First-principles data

| crystal | space group | system | theory | result | measured |
|---|---|---|---|---|---|
| LiCoSO4F | P-1 | neutral F vacancy, 32-atom cell | r²SCAN | total spin moment per cell 11 μB; largest local magnetic moment (spin contribution) 2.603 μB | - |
| CaZn11 | I41/amd | - | GGA-PBEsol | formation energy per atom -0.18 eV atom⁻¹ | - |
| trigonal SrMgZn₂Si₂ | P3̄m1, no. 164 | - | r²SCAN | formation energy per atom -0.29 eV atom⁻¹ | - |
| MgVN2 | R-3m | (10-10) surface, 6.7 Å film | SevenNet-0 (machine-learned potential) | surface energy γ 1.73 J m-2 | - |
| Pd2Sn | Pnma | (010) surface, 6.5 Å film | BLYP | computed band-gap energy 0.00 eV | bulk Pd2Sn (C37, Pnma): band gap = 0 eV (a metal, no gap) |
| monoclinic TaNi₂Te₃ | P2₁/m, no. 11 | 2D form, 2 layers | r²SCAN+D3(BJ) | cleaving energy 0.48 J m-2 | - |
| orthorhombic Nb₃Mo₂Ru | Cmmm, no. 65 | - | r²SCAN+SOC | density of states within about 0.4 eV of the Fermi energy 0.539 states/eV per atom | - |
| hexagonal Zr₂InN | P6₃/mmc, no. 194 | - | r²SCAN | lattice constant a 3.292 Å; length of lattice vector c 14.90 Å | a = 3.27, c = 14.83 Å (MAX phase) |
| monoclinic Co₄PtNiAl₂ | C2/m, no. 12 | Sn replacing Al, 1 in 8 | r²SCAN | density of states within about 0.4 eV of the Fermi energy 0.776 states/eV per atom; spin polarization around the Fermi energy -58.35 %; total spin moment per cell 26.55 μB; largest local magnetic moment (spin contribution) 1.705 μB | - |
| cubic FeIr₃ | Pm3̄m, no. 221 | Co replacing Fe, 1 in 8 | r²SCAN | lattice constant a 3.810 Å; average bond length at the dopant site (12 nearest neighbors) 2.682 Å; change in cell volume per atom -0.123 % | - |
| monoclinic lithium monophosphide (LiP) | P2₁/c, no. 14 | - | GGA-PBEsol | computed largest eigenvalue gap in the neighborhood of the Fermi level 0.703 eV; computed highest occupied to lowest unoccupied eigenvalue gap 0.703 eV | - |
| SrPb2Te3 | P-3m1 | - | r²SCANh | computed largest eigenvalue gap in the neighborhood of the Fermi level 1.896 eV; computed highest occupied to lowest unoccupied eigenvalue gap 1.896 eV | - |
| BrCl | Cmcm | - | GW (G0W0@r²SCAN) | computed largest eigenvalue gap in the neighborhood of the Fermi level 3.877 eV; computed highest occupied to lowest unoccupied eigenvalue gap 3.877 eV | - |
| cubic SrLa₂O₄ | Fd3̄m, no. 227 | Hf replacing La, 1 in 8 | HSE12 | computed largest eigenvalue gap in the neighborhood of the Fermi level 4.115 eV; computed highest occupied to lowest unoccupied eigenvalue gap 0.513 eV; total spin moment per cell 1 μB; largest local magnetic moment (spin contribution) 0.034 μB | - |
| Ti2Sn3S4Se6 | Cm | - | r²SCAN+D3(BJ) | formation energy per atom -0.83 eV atom⁻¹ | - |
| tetragonal Pt₅GaBi | P4/mmm, no. 123 | As replacing Bi, 1 in 4 | TM | density of states within about 0.4 eV of the Fermi energy 0.351 states/eV per atom | - |